First-principles data

1. TlMgVO4 (P1): DFT (r2SCAN) calculated E_gap 3.76 eV
2. ScCoSi (Pnma): DFT (PBE) ΔHf -0.84 eV/atom
3. IrTcF₈ (C2/c): DFT (r2SCAN) maximum local moment m_max 1.56 μB, volume magnetization μ0M 0.00 T, ferromagnetic stabilization energy relative to the lowest competing magnetic order -15.1 meV per magnetic atom
4. NaTaTeO₆ (P2₁): hybrid DFT (HSE06) calculated E_gap 4.13 eV